Crystal, Case, Functional, Remark, E_mix (reference: TaS₂ and TaSe₂ sheets of the same type) [meV/atom]
SSe₃Ta₂, 2D sheet, PET-OMat-S (machine-learned potential), doubtful: the cell and its end members may not have kept one structure, -3.833